| Compound | Space group | Functional | Inverse range of the screening [Å⁻¹] |
|---|---|---|---|
| LiAl3P2S2 | P-4m2 | a fit to the RPA's screening (on r2SCAN's bands) | 1.21 |
| Zn4Zr3TiN8 | P3m1 | a fit to the RPA's screening (on r2SCAN's bands) | 1.43 |
| SrPdH4 | C2/c | a fit to the RPA's screening (on r2SCAN's bands) | 1.27 |
| NH4In4I5 | P-4 | a fit to the RPA's screening (on r2SCAN's bands) | 1.12 |